AlInGa2O4F4 in Amm2 was studied in SevenNet-0 (machine-learned potential), where its ω_max(Γ) of the simulation cell equals 712.2 cm⁻¹ and its formation energy referenced to the P3m1 phases of AlGa3O4F4 and AlIn3O4F4 equals 27.33 meV per atom.
In2Ge2ScGaTe6 in C2 was studied in r2SCAN+rVV10, where its density of states within about 0.4 eV of the Fermi energy equals 0.299 states/eV per atom.